A C atom (bonded to H, 2 C and Mg; one of 8 alike) of intact adsorbed Mg(EtCp)2 on α-cristobalite SiO2(101) with 4.9 single silanols per nm² (coverage 0.61 per nm²) was studied in HSE06 ΔSCF on r2SCAN+rVV10 geometries (remark: not checked against measurements), where its core-level C 1s binding-energy shift (relative to C bonded to H, 2 C and Mg in gaseous Mg(EtCp)2, 1.42, 1.42 and 2.32 Å from its heavy neighbours) equals -0.96 eV.